Calculated properties

formula  space group  method  remark  direct optical absorption onset E_onset at 1 μm⁻¹ [eV]  calculated onset energy in excess of the band gap E_g [eV]  direct optical absorption onset E_onset at 10 μm⁻¹ [eV]  direct absorption coefficient at 589 nm [per μm]  ideal solar cell efficiency η (thickness L = 0.5 μm, direct absorption) [%]
BaSO3  Pm, monoclinic  r2SCAN shifted to the HSE06 gap  -  6.13  0.13  6.23  0.00  0.0
Tc3AlO12  R3c, rhombohedral  r2SCAN shifted to the HSE06 gap  -  4.71  0.03  4.78  0.00  0.0
Sr3TeS2  Immm, orthorhombic  r2SCAN+rVV10 shifted to the HSE06 gap  -  3.06  0.42  3.67  0.00  3.2
YSr2SbO6  R-3, rhombohedral  r2SCAN shifted to the HSE06 gap  -  6.18  0.45  6.61  0.00  0.0
ScVO3  R-3  r2SCAN+U shifted to the HSE06 gap  -  2.81  0.11  3.05  0.00  6.2
TmTbH2Br4  P-6m2, hexagonal  r2SCAN+rVV10 shifted to the HSE06 gap  4f levels left out  4.68  0.09  4.98  0.00  0.0
Tl3FrCl8  P-3m1, trigonal  r2SCAN+rVV10 shifted to the HSE06 gap  -  3.13  0.14  3.51  0.00  3.0
KFrF4  C2/c, monoclinic  r2SCAN shifted to the HSE06 gap  -  4.34  0.00  4.39  0.00  0.0
C12H16Br2CuN2O3  P-1, triclinic  r2SCAN+rVV10 shifted to the HSE06 gap  -  3.55  0.05  5.24  0.00  0.7
Sc4Ba3O9  R-3m, rhombohedral  r2SCAN shifted to the HSE06 gap  -  5.28  0.33  5.55  0.00  0.0
GaH2Cl3  Cmcm, orthorhombic  r2SCAN+rVV10 shifted to the HSE06 gap  -  4.93  0.31  6.09  0.00  0.0
C8H18N3S3V  P21, monoclinic  r2SCAN+rVV10 shifted to the HSE06 gap  -  3.45  0.28  3.73  0.00  1.7